Simulation summary

| Crystal | System | Theory | Remark | Total energy difference with respect to the polar Pca2_1 polymorph [meV per formula unit] |
|---|---|---|---|---|
| tetragonal (P42/nmc) ZrO2 with Sn on 3.12% of the cation sites and uncompensated vacancies on 1.56% of the O sites | stress-free, one quasi-random Zr31SnO63 cell | r²SCAN | the same calculation in r2SCAN+rVV10 missed its lab check | 21.6 |
| Hf0.5Zr0.5O2 + 6.25 at.% Ba (cation basis), orthorhombic Pbca, antipolar, with 3.12% of O sites empty to balance the dopant charge | relaxed lattice parameters and positions (zero stress), one Hf15Zr15Ba2O62 SQS, no configurational averaging | r²SCAN | not checked against measurements | -22.8 |